Ba2AuN (R3m, No. 160)
functional: PBEsol
frequency of the lowest Γ-point optical mode (negative values denote imaginary frequencies): 54.68 1/cm

FeSi2 (P4/mmm), +2% uniaxial strain along [001]
functional: PET-OMat-S (machine-learned potential)
frequency of the lowest Γ-point optical mode (negative values denote imaginary frequencies): 209.0 1/cm

SnSeTe (P-3m1, No. 164), on the lattice of PtSeTe
functional: r2SCAN+rVV10
frequency of the lowest Γ-point optical mode (negative values denote imaginary frequencies): 70.65 1/cm

Zn5SSe4 (I4/mmm, No. 139)
functional: MACE-MPA-0 (machine-learned potential)
frequency of the lowest Γ-point optical mode (negative values denote imaginary frequencies): -75.84 1/cm